Calculations on the reaction O-H* + HfCp(NMe2)3 → O-Hf(C5H5)(NMe2)2* + HNMe2 (HfCp(NMe2)3 = (cyclopentadienyl)tris(dimethylamido)hafnium) at a full inhibitor layer of butylamine (bound by BuNH2 + OH* → C4H10N* + H2O; 4.2 per nm²), less one molecule per cell, on a-HfO2 with an OH site density of 6.7 sites/nm² (in-plane cell area 1.19 nm²) with optB88-vdW//r2SCAN+rVV10 (remark: not checked against measurements; a surface atom is drawn up, over an unknown barrier; one patch of a glass that a learned potential made) yield a reaction energy (from the separated reactants to the adsorbed products) of -0.47 eV.